First-principles data

With MACE-MPA-0 (machine-learned potential), we obtain for PtRu3Ni2Si3 (Amm2) a ΘD (elastic) of 406.9 K.